Calculated properties

| Crystal | Space group | Method | Result |
|---|---|---|---|
| Ag1 I2 Tl1 | I4/mcm | r²SCAN+rVV10 | hole effective mass in the heaviest direction 1.03 mₑ; separation ΔE between the top valence band and the next lower band at the hole band edge 0.44 eV; minimum interband spacing to the next-higher band over near-edge electron states 1.21 eV; minimum splitting between the top two valence bands near the VBM 0.31 eV; max(me*, mh*) over all directions 1.03 mₑ; heavier of the conduction- and valence-band DOS masses 0.74 mₑ |
| beta-BiI | C2/m | r²SCAN+rVV10 | hole effective mass in the heaviest direction 10.49 mₑ; separation ΔE between the top valence band and the next lower band at the hole band edge 0.50 eV; minimum interband spacing to the next-higher band over near-edge electron states 0.33 eV; minimum splitting between the top two valence bands near the VBM 0.31 eV; heavier-carrier mean m* 0.78 mₑ; e–h directional contrast 2.2 |
| Cu1 K2 Se4 V1 | Fddd | r2SCAN meta-GGA | hole effective mass in the heaviest direction 3.824 mₑ; separation ΔE between the top valence band and the next lower band at the hole band edge 0.40 eV; complexity factor Nv*K* for electrons 1.1 |
| In1 Si1 Te3 | R-3 | r²SCAN+rVV10 | hole effective mass in the heaviest direction 2.20 mₑ; separation ΔE between the top valence band and the next lower band at the hole band edge 0.39 eV; minimum interband spacing to the next-higher band over near-edge electron states 0.29 eV; minimum splitting between the top two valence bands near the VBM 0.00 eV; complexity factor Nv*K* for electrons 6.3 |
| Cd2 P1 Sb1 Sr1 | P2_1/m | r²SCAN+rVV10 | hole effective mass in the heaviest direction 1.05 mₑ; separation ΔE between the top valence band and the next lower band at the hole band edge 0.34 eV; minimum interband spacing to the next-higher band over near-edge electron states 0.33 eV; minimum splitting between the top two valence bands near the VBM 0.24 eV; heavier-carrier mean m* 0.24 mₑ; e–h directional contrast 8.8 |
| MgZnO2 | R-3m | r2SCAN meta-GGA | hole effective mass in the heaviest direction 2.56 mₑ; separation ΔE between the top valence band and the next lower band at the hole band edge 0.00 eV; minimum interband spacing to the next-higher band over near-edge electron states 3.92 eV; minimum splitting between the top two valence bands near the VBM 0.00 eV |
| In4 O4 Si1 | I4_1/a | r2SCAN meta-GGA | hole effective mass in the heaviest direction 1.52 mₑ; separation ΔE between the top valence band and the next lower band at the hole band edge 1.23 eV; minimum interband spacing to the next-higher band over near-edge electron states 0.47 eV; minimum splitting between the top two valence bands near the VBM 0.87 eV; energy of the lowest opposite-spin conduction state above the conduction band minimum 0.00 eV; energy separation between the VBM and the opposite-spin valence band edge 0.00 eV |
| As2 Mn3 | Pn-3m | r²SCAN+rVV10 | hole effective mass in the heaviest direction 1.30 mₑ; separation ΔE between the top valence band and the next lower band at the hole band edge 0.40 eV; minimum interband spacing to the next-higher band over near-edge electron states 0.41 eV; minimum splitting between the top two valence bands near the VBM 0.02 eV |
| I4 Pb1 Sn1 | Pmm2 | r2SCAN meta-GGA | hole effective mass in the heaviest direction 1.08 mₑ; separation ΔE between the top valence band and the next lower band at the hole band edge 0.46 eV; minimum interband spacing to the next-higher band over near-edge electron states 0.29 eV; minimum splitting between the top two valence bands near the VBM 0.40 eV; energy of the lowest opposite-spin conduction state above the conduction band minimum 0.00 eV; energy separation between the VBM and the opposite-spin valence band edge 0.00 eV |
| K1 P1 Zn1 | P6_3/mmc | r2SCAN meta-GGA | hole effective mass in the heaviest direction 7.16 mₑ; separation ΔE between the top valence band and the next lower band at the hole band edge 0.00 eV; minimum interband spacing to the next-higher band over near-edge electron states 0.74 eV; minimum splitting between the top two valence bands near the VBM 0.00 eV; energy of the lowest opposite-spin conduction state above the conduction band minimum 0.00 eV; energy separation between the VBM and the opposite-spin valence band edge 0.00 eV |
| K1 Li2 Sb1 | Pmmn | r2SCAN meta-GGA | hole effective mass in the heaviest direction 8.884 mₑ; separation ΔE between the top valence band and the next lower band at the hole band edge 0.52 eV; max(me*, mh*) over all directions 8.88 mₑ |
| Cu2 Hg1 Se4 Si1 | I-42m | r2SCAN meta-GGA | hole effective mass in the heaviest direction 0.78 mₑ; separation ΔE between the top valence band and the next lower band at the hole band edge 0.02 eV; minimum interband spacing to the next-higher band over near-edge electron states 1.76 eV; minimum splitting between the top two valence bands near the VBM 0.00 eV; heavier-carrier mean m* 0.77 mₑ |